Calculated properties

At the rev-vdW-DF2 level, Cu2RhMg3 in P4/mmm, no. 123 (remark: doubtful: it includes the strain energy of another functional's geometry) shows an E_f of -0.24 eV/atom.
According to PET-OMat-S (machine-learned potential), Ga2AlCd3As3Se3 in Cm, no. 8 has an E_f of -0.47 eV/atom.
According to BLYP, Zr2CrTi2Mn in Cmcm (remark: doubtful: it includes the strain energy of another functional's geometry) has an E_f of -0.04 eV/atom.
At the hybrid DFT (HSE06) level, MgSrBa2 in P4/mmm, no. 123 (remark: doubtful: it includes the strain energy of another functional's geometry) shows an E_f of -0.04 eV/atom.
According to DFT (PBEsol), Ag3Au2Y3 in P-62m, no. 189 has an E_f of -0.56 eV/atom.
At the WC level, NaAlH4 in I41/a (remark: doubtful: it includes the strain energy of another functional's geometry) shows an E_f of -0.20 eV/atom. Experiment gives it a formation enthalpy of -27 kcal/mol (298 K, crystalline).
According to WC, Hf2AsP in P63/mmc, no. 194 (remark: doubtful: it includes the strain energy of another functional's geometry) has an E_f of -1.27 eV/atom.
At the DFT (LDA) level, Cr2WTiN2 in P4mm, no. 99 (remark: doubtful: it includes the strain energy of another functional's geometry) shows an E_f of -0.93 eV/atom.
At the DFT (PBEsol) level, V4Ca3Sr3O14 in Cmmm, no. 65 shows an E_f of -2.86 eV/atom.
At the optB88-vdW level, Ga3Pd in Cmcm, no. 63 (remark: doubtful: it includes the strain energy of another functional's geometry) shows an E_f of -0.30 eV/atom.
At the DFT (PBEsol) level, Ni2Co2Pd2Ge3 in Amm2, no. 38 shows an E_f of -0.32 eV/atom.
According to SCAN+rVV10, Cs2PoCl2Br4 in I4/mmm, no. 139 (remark: doubtful: it includes the strain energy of another functional's geometry) has an E_f of -1.52 eV/atom.
At the HSE06+D3(BJ) level, HfSe5 in Cmcm (remark: doubtful: it includes the strain energy of another functional's geometry) shows an E_f of -0.75 eV/atom.
According to PET-OMat-S (machine-learned potential), a nanosheet of SnGeTe2 in R3m, no. 160 (1L) (remark: doubtful: it includes the strain energy of another functional's geometry) has an E_f of -0.11 eV/atom.
At the hybrid DFT (HSE06) level, GaTi3C in C2/m, no. 12 (remark: doubtful: it includes the strain energy of another functional's geometry) shows an E_f of -0.70 eV/atom.
According to PET-MAD-S 1.6+D3(BJ) (machine-learned potential), CuInSnTe2Se2 in P1 has an E_f of -0.37 eV/atom.